Calculations on an O atom (bonded to 3 Hf at 2.10 to 2.14 Å; 3.4 Å from the defect's centre; 2.3 Å into the amorphous HfO2 from the interface) at a Si dangling bond (backed by three Si) with P in place of the Si (charge 0; 0.5 Å into the Si from the interface) in a stack of HfO₂/Si(001) with HSE06 ΔSCF (remark: atoms' shifts narrowly missed their lab check; one small model of the interface) yield an O 1s core-electron binding energy shift (ΔCEBE), zeroed at the interior average of the amorphous HfO₂ film without the defect of -0.09 eV.
Calculations on an O atom (bonded to 1 Al at 1.85 Å and 3 Zr at 2.07 to 2.52 Å; 0.6 Å into the amorphous ZrO2 from the interface) in a stack of amorphous ZrO2 on amorphous Al2O3 with HSE06 ΔSCF (remark: atoms' shifts narrowly missed their lab check; one small model of the interface) yield a ΔE_B(O 1s) referenced to the average line position inside the a-ZrO₂ layer of 0.59 eV.
Calculations on an O atom (in a molecule with no bond to the surface; bonded to S) of intact adsorbed MeSO3H on low-cristobalite SiO₂ (101) facet terminated by single silanols at 4.9/nm² (coverage 0.61 × 10¹⁴ cm⁻²) with r2SCAN ΔSCF on r2SCAN+rVV10 geometries (remark: not checked against measurements) yield an O 1s XPS chemical shift from O bound to S in gas-phase methanesulfonic acid (MSA) of -0.59 eV, an initial-state part of the O 1s shift (relative to O bonded to S in gaseous MeSO3H) of 0.09 eV and a final-state (screening) part of the O 1s shift (relative to O bonded to S in gaseous MeSO3H) of -0.68 eV.
Calculations on an O atom (neighbours Zn at 1.95 Å (which has 3 O), Zn at 2.07 Å (4 O), In at 2.16 Å (5 O), In at 2.20 Å (5 O); 2.7 Å from the defect) at an O vacancy holding two H (charge 0; as two H on metals; the missing O was bonded to 1 In, 1 Ga and 2 Zn; nearest metals Ga at 1.8 Å, Zn at 2.0 Å, In at 2.2 Å, Zn at 2.3 Å and In at 3.6 Å) in a-InGaZnO₄ (cooling rate 270 K/ps) with r2SCAN ΔSCF (remark: not checked against measurements; a learned potential made the glass) yield a XPS chemical shift ΔE_b of the O 1s level relative to its mean in the defect-free film of -0.18 eV.
With r2SCAN ΔSCF on HSE06 geometries, we obtain for an O atom (bonded to 2 Si at 1.61 Å with an angle of 142°; 4.1 Å from the defect's centre; 3.6 Å into the amorphous SiO2 from the interface) at a Si dangling bond (backed by three O) (charge 0; spin moment 1 μB; 4.3 Å into the amorphous SiO2 from the interface) in a stack of SiO₂/Si(110) (remark: atoms' shifts narrowly missed their lab check; one small model of the interface; the mean of any spin-split line) an O 1s core-level shift relative to the same atom in the defect-free structure of 0.00 eV.
With LAK ΔSCF on r2SCAN geometries, we obtain for an O atom (neighbours In at 2.16 Å (which has 6 O), In at 2.19 Å (5 O), In at 2.21 Å (5 O), In at 2.41 Å (6 O); 1.77 Å from the defect) at an O vacancy (charge +2; the missing O was bonded to 3 In; nearest metals In at 1.7 Å, In at 2.3 Å, In at 2.4 Å, In at 3.1 Å and In at 3.3 Å) in In-Ga-Zn oxide (amorphous, 10:1:1 metal atomic ratio) (remark: not checked against measurements; a learned potential made the glass; includes a lasting rearrangement of the glass; without the cell's charged background, about 0.2 eV higher per unit of positive charge) a XPS chemical shift ΔE_b of the O 1s level relative to its mean in the defect-free film of 0.28 eV.
With HSE06 ΔSCF on r2SCAN+rVV10 geometries, we obtain for an O atom (bonded to Ru, and to Zr of the surface; one of 2 alike) of intact adsorbed RuO4 on monoclinic ZrO₂(-111) hydroxylated to 4.5 bridged OH groups/nm² (coverage 0.75 × 10¹⁴ cm⁻²) (remark: not checked against measurements; a bond of the surface opens; less sure, as electrons probably drifted into a level that the hole pulls down) an O 1s BE shift (reference: O attached to Ru in RuO₄ vapor) of -3.94 eV.
Calculations on an O atom (neighbours Ga at 1.89 Å (which has 5 O), Zn at 1.94 Å (4 O), Zn at 2.07 Å (5 O), In at 2.21 Å (5 O); 3.53 Å from the defect) at interstitial H (charge -1; as H on metal; nearest metals In at 1.9 Å, In at 1.9 Å, In at 2.8 Å, Zn at 3.0 Å and Zn at 3.2 Å) in In-Ga-Zn oxide (amorphous, 5:1:6 metal atomic ratio) with LAK ΔSCF on r2SCAN geometries (remark: not checked against measurements; a learned potential made the glass; usually not the lowest form at this charge; without the cell's charged background, about 0.2 eV higher per unit of positive charge) yield a XPS chemical shift ΔE_b of the O 1s level relative to its mean in the defect-free film of 0.15 eV.
With LAK ΔSCF on r2SCAN geometries, we obtain for an O atom (of a hydroxyl; neighbours In at 2.20 Å (which has 5 O), In at 2.23 Å (6 O), Zn at 2.31 Å (3 O); H at 0.981 Å; 0.98 Å from the defect) at interstitial H (charge -1; as a hydroxyl; nearest metals Zn at 2.6 Å, In at 2.6 Å, In at 2.7 Å, Ga at 2.8 Å and Ga at 3.1 Å) in amorphous In-Ga-Zn oxide (In:Ga:Zn = 4:2:3) (remark: a learned potential made the glass; it may ionize in a larger cell; metals trap two of the electrons, and in HSE06 such forms are almost never as stable as charge +1; without the cell's charged background, about 0.2 eV higher per unit of positive charge) a XPS chemical shift ΔE_b of the O 1s level relative to its mean in the defect-free film of 1.51 eV.
Calculations on an O atom (bonded to 2 Si at 1.61 to 1.63 Å with an angle of 166°; 1.6 Å from the defect's centre; 0.4 Å into the amorphous SiO2 from the interface) at a Si dangling bond (backed by two Si and one O) (charge 0; spin moment 1 μB; 0.8 Å into the Si0.75Ge0.25 from the interface) in a stack of SiO2 on Si0.75Ge0.25(001) strained to Si with r2SCAN ΔSCF on HSE06 geometries (remark: atoms' shifts narrowly missed their lab check; one small model of the interface; the alloy is an ordered stand-in; the mean of any spin-split line) yield an O 1s core-electron binding energy shift (ΔCEBE), zeroed at the interior average of the amorphous SiO₂ film without the defect of -1.06 eV.
With HSE06 ΔSCF on r2SCAN geometries, we obtain for fluorine at the oxygen position in antiferrodistortive SrTiO₃ (charge +1, on the O site with 2 Ti at 1.96 Å and 4 Sr at 2.67 to 2.85 Å, atom: O with 2 Ti at 1.81 to 2.02 Å and 4 Sr at 2.68 to 2.91 Å, 3.9 Å from the defect) (remark: such values missed their lab check) an oxygen 1s core-electron binding energy minus its value at the same site in the defect-free lattice of 0.52 eV and an O 1s BE shift referenced to the mean over O sites in the pristine host of 0.51 eV.
Calculations on an O atom (of a hydroxyl; neighbours Ga at 2.03 Å (which has 6 O), In at 2.29 Å (6 O), In at 2.32 Å (4 O); H at 0.966 Å; 0.97 Å from the defect) at interstitial H (charge -1; as a hydroxyl; nearest metals In at 2.6 Å, Ga at 2.6 Å, In at 2.8 Å, In at 2.8 Å and In at 3.1 Å) in amorphous In-Ga oxide (In:Ga = 3:1) with r2SCAN ΔSCF (remark: a learned potential made the glass; it may ionize in a larger cell; metals trap two of the electrons, and in HSE06 such forms are almost never as stable as charge +1; includes a lasting rearrangement of the glass; without the cell's charged background, about 0.2 eV higher per unit of positive charge) yield a XPS chemical shift ΔE_b of the O 1s level relative to its mean in the defect-free film of 1.19 eV.
With LAK ΔSCF on r2SCAN geometries, we obtain for an O atom (of a hydroxyl; neighbours Zn at 2.00 Å (which has 4 O), Zn at 2.07 Å (4 O), In at 2.22 Å (5 O); H at 0.983 Å; 0.98 Å from the defect) at an O vacancy holding two H (charge +2; as one H on metal and a hydroxyl; the missing O was bonded to 1 In and 3 Zn; nearest metals Zn at 1.9 Å, Zn at 2.2 Å, In at 2.3 Å, Zn at 2.8 Å and Zn at 3.1 Å) in a-InZnO (In:Zn = 1:5) (remark: a learned potential made the glass; without the cell's charged background, about 0.2 eV higher per unit of positive charge) a XPS chemical shift ΔE_b of the O 1s level relative to its mean in the defect-free film of 2.27 eV.
Calculations on an O atom (neighbours Ga at 1.86 Å (which has 4 O), Zn at 1.97 Å (4 O), In at 2.06 Å (5 O)) in amorphous In-Ga-Zn oxide (In:Ga:Zn = 1:1:4) (defect-free, quenched sample 1) with r2SCAN ΔSCF (remark: not checked against measurements; a learned potential made the glass) yield a XPS chemical shift ΔE_b of the O 1s level relative to its mean in the defect-free film of 0.04 eV.
Calculations on an O atom (neighbours Zn at 1.94 Å (which has 4 O), In at 2.09 Å (5 O), In at 2.10 Å (5 O)) in amorphous In-Ga-Zn oxide (In:Ga:Zn = 3:2:1) (defect-free, quenched sample 2) with r2SCAN ΔSCF (remark: not checked against measurements; a learned potential made the glass) yield a XPS chemical shift ΔE_b of the O 1s level relative to its mean in the defect-free film of -0.37 eV.
With r2SCAN ΔSCF on HSE06 geometries, we obtain for an O atom (bonded to 1 Si at 1.64 Å and 2 Hf at 2.00 to 2.35 Å; 3.4 Å from the defect's centre; at the interface) at an O vacancy (charge 0; 0.2 Å into the monoclinic HfO2 from the interface) in a stack of monoclinic HfO2(001) on amorphous SiO2 (remark: atoms' shifts narrowly missed their lab check; one small model of the interface) a shift in the oxygen 1s binding energy from its average in the interior of the monoclinic HfO₂ in the structure without the defect of 0.41 eV.
Calculations on an O atom (bonded to 2 Ta at 1.86 to 1.92 Å with an angle of 154°; 4.0 Å into the amorphous Ta2O5 from the electrode's outer plane) in a stack of metal-insulator-metal stack (amorphous Ta₂O₅, TiN(001) electrodes, O excess of 5.2 atoms/nm²) with PBEsol ΔSCF on r2SCAN geometries (remark: atoms' shifts narrowly missed their lab check; one small model of the interface; the shift's zero is unsure by a few tenths of an eV) yield an O 1s peak shift toward higher binding energy from the average position in a-Ta₂O₅ at 3 to 5.5 Å from the metal surface of -0.01 eV, an O 1s core-level shift in the initial-state approximation with respect to the mean line in the amorphous Ta₂O₅ between 3 and 5.5 Å from the metal of -0.11 eV and a final-state (relaxation) component of the O 1s chemical shift referenced to the mean peak position in amorphous Ta₂O₅ at 3 to 5.5 Å from the metal of 0.10 eV.
With r2SCAN ΔSCF, we obtain for an O atom (neighbours Ga at 1.92 Å (which has 4 O), Zn at 1.99 Å (4 O), Ga at 2.06 Å (3 O), In at 2.39 Å (6 O); 3.6 Å from the defect) at an O vacancy (charge 0; the missing O was bonded to 3 Ga; nearest metals Ga at 1.6 Å, Ga at 1.8 Å, Ga at 2.4 Å, Zn at 2.7 Å and Ga at 3.5 Å) in In-Ga-Zn oxide (amorphous, 1:2:1 metal atomic ratio) (remark: not checked against measurements; a learned potential made the glass) a XPS chemical shift ΔE_b of the O 1s level relative to its mean in the defect-free film of 0.59 eV.
Calculations on an O atom (bonded to C and Al, and to Ir of the surface) of intact adsorbed AlMe2(OiPr) on bare Ir(111) surface (coverage 0.98 × 10¹⁴ cm⁻²) with r2SCAN ΔSCF on r2SCAN+rVV10 geometries (remark: not checked against measurements; partly dissociated, with a bond stretched by over 18%) yield a core-level O 1s binding-energy shift (relative to O bonded to C and Al in gaseous AlMe2(OiPr), after adding the adsorbate-free surface's work function) of -0.21 eV, an initial-state part of the O 1s shift (relative to O bonded to C and Al in gaseous AlMe2(OiPr), after adding the adsorbate-free surface's work function) of 2.59 eV and a final-state (screening) part of the O 1s shift (relative to O bonded to C and Al in gaseous AlMe2(OiPr), after adding the adsorbate-free surface's work function) of -2.80 eV.
With r2SCAN ΔSCF, we obtain for a vacancy of Ti in anatase TiO2 (I41/amd) (charge -4, atom: O with 2 Ti at 1.81 to 1.83 Å, 2.0 Å from the defect) (remark: such values missed their lab check) an O 1s binding energy shift with respect to the pristine bulk of -0.72 eV, an initial-state contribution to the O 1s core-level shift relative to the perfect crystal of -0.61 eV and a final-state contribution to the O 1s core-level shift relative to the perfect crystal of -0.11 eV.
Calculations on the O atom (of those within 4 Å) whose 1s level changes most at an O vacancy holding one H (charge +1) in In-Ga-Zn oxide (amorphous, 5:1:3 metal atomic ratio) with HSE06 ΔSCF on r2SCAN geometries (remark: not checked against measurements; a learned potential made the glass; without the cell's charged background, about 0.2 eV higher per unit of positive charge; some sites aren't minima in HSE06; some sites include a lasting rearrangement of the glass) yield a mean O 1s core-level binding-energy shift over 12 sites (relative to the O mean in the defect-free film) of 0.10 eV, an O 1s core-level shift (CLS) from the mean O 1s BE of the defect-free film, minimum across 12 sites of -0.75 eV, an O 1s BE shift vs. the defect-free film's O mean (highest of 12 sites) of 0.60 eV, a site-averaged O 1s CLS in 2 In + 1 Ga + 1 Zn coordination (3 sites, site BE minus mean O BE in the defect-free film) of 0.37 eV and a mean O 1s binding-energy shift of the 3 sites coordinated by 3 In and 1 Zn, referenced to the mean for O in the defect-free film of 0.09 eV.
Calculations on an O atom (in CO; bonded to C) of reacted CoCp(CO)2 (split into C5H5Co (on Si and Ti), CO (on Ti) and CO (on Si and Ti)) on pristine C54 TiSi₂(001) (coverage 0.64 × 10¹⁴ cm⁻²) with r2SCAN ΔSCF on r2SCAN+rVV10 geometries (remark: not checked against measurements; the thin slab distorts; the surface is metastable, as it has a lower form; other products may be lower) yield a core-level O 1s binding-energy shift (relative to O bonded to C in gaseous CoCp(CO)2, after adding the adsorbate-free surface's work function) of -3.06 eV, an initial-state part of the O 1s shift (relative to O bonded to C in gaseous CoCp(CO)2, after adding the adsorbate-free surface's work function) of -0.09 eV and a final-state (screening) part of the O 1s shift (relative to O bonded to C in gaseous CoCp(CO)2, after adding the adsorbate-free surface's work function) of -2.97 eV.
With PBEsol ΔSCF on HSE06 geometries, we obtain for an O atom (bonded to 2 Si at 1.64 Å with an angle of 164°; 2.4 Å into the amorphous SiO2 from the Si0.75Ge0.25/SiO2 interface at the channel's upper face) in a stack of HfO₂/SiO₂ on s-Si₀.₇₅Ge₀.₂₅(001) (pseudomorphic to Si) (remark: atoms' shifts narrowly missed their lab check; one small model of the interface; the alloy is an ordered stand-in) an O 1s photoelectron peak shift in binding energy, zeroed at the mean line within the amorphous SiO₂ film on the channel's upper side of 0.12 eV, a ΔE_init(O 1s) relative to the mean binding energy inside the a-SiO₂ on the channel's upper face of 0.21 eV and an O 1s CLS, final-state part (ref. mean line inside a-SiO₂ on top channel face) of -0.09 eV.
Calculations on copper at the aluminum position in α-Al₂O₃ (R-3c, No. 167) (charge -2, atom: O with 3 Al at 1.78 to 1.86 Å, 2.5 Å from the defect) with r2SCAN ΔSCF (remark: such values missed their lab check) yield an O 1s binding energy shift with respect to the pristine bulk of -1.73 eV, an initial-state contribution to the O 1s core-level shift relative to the perfect crystal of -1.75 eV and a final-state contribution to the O 1s core-level shift relative to the perfect crystal of 0.02 eV.